Calculated properties

## In5P3Sb2 [Imm2], +4.5% biaxial strain in the (001) plane
vdW-DF2 results
calculated band gap: 0.00 eV